DFT results

CdSe [P6_3mc, no. 186], As dopant on a Se site, 2a site, fractional coordinates 0, 0, 0.19, growth limit where the defect forms most readily | r2SCAN+rVV10 with HSE06 band edges (remark: further charges may be stable) | formation energy with Fermi level in mid gap 0.95 eV
La6MoO12 [R-3, no. 148], Mg dopant on a La site, at the allowed chemical potentials that minimize its formation energy | r2SCAN with HSE06 band edges | formation energy with Fermi level in mid gap 1.53 eV